Crystal; Case; Functional; Remark; Stable charge state at the VBM of InP [e]; Stable charge state at the CBM of InP [e]
O-vacancy defect close to the Al2O3-on-InP(001) interface (InP termination: In); 3.3 Å into the amorphous Al2O3 from interface 2, the lower cation-terminated (001) face of InP against Al2O3, at a site bonded to 3 Al; TASK; "one site in one model; shallow levels aren't counted; a nearby site is lower; a lower state of another sort isn't counted; includes a wider rearrangement of the stack; a lower structure may be missing"; 2; 0.00